## Sc3ZrP3 (P213)
r2SCAN meta-GGA results
imaginary dielectric function ε2 (interband only) at 3 eV: 10
imaginary dielectric function ε2 (interband only) at 5 eV: 9.8